Computed values

* gas-phase reaction CH3CH2OH + SiF(OSiH3)3 → HF + Si(OSiH3)3(OCH2CH3), second reactant: a molecular model of a fluoride; surface modeled: silica: transition-state theory with Eckart tunneling on ωB97M-V//ωB97X-D3(BJ) (remark: not checked against measurements) common logarithm of the limiting high-pressure reaction probability per collision at 100 °C -17.6, common logarithm of the limiting high-pressure reaction probability per collision at 200 °C -15.4, common logarithm of the limiting high-pressure reaction probability per collision at 300 °C -13.9, common logarithm of the limiting high-pressure reaction probability per collision at 400 °C -12.8
* reaction WOCl4(g) + SiHCl3(g) → WO(SiCl3)Cl3(g) + HCl(g): transition-state theory with Eckart tunneling on ωB97M-V//ωB97X-D3(BJ) (remark: not checked against measurements) common logarithm of the limiting high-pressure reaction probability per collision at 100 °C -27.7, common logarithm of the limiting high-pressure reaction probability per collision at 200 °C -23.1, common logarithm of the limiting high-pressure reaction probability per collision at 300 °C -20.0, common logarithm of the limiting high-pressure reaction probability per collision at 400 °C -17.8
* bare (110) face of tungsten, reaction WCl5 → WCl4* + Cl*, 1.13 nm² cell, gas at 10 Pa: transition-state theory on r²SCAN+rVV10 (remark: this method missed its lab check on sticking probabilities; a lower, reacted state exists; an upper limit; no saddle was found) log10 of the reactive sticking coefficient at 250 °C 0.0
* formation of OsO3 and CO2 from OsO4 and CO by gas-phase O-atom transfer: transition-state theory with Eckart tunneling on ωB97M-V//ωB97X-D3(BJ) (remark: this method missed its lab check on rates; spin-contaminated) common logarithm of the limiting high-pressure reaction probability per collision at 100 °C -26.9, common logarithm of the limiting high-pressure reaction probability per collision at 200 °C -21.9, common logarithm of the limiting high-pressure reaction probability per collision at 300 °C -18.6, common logarithm of the limiting high-pressure reaction probability per collision at 400 °C -16.2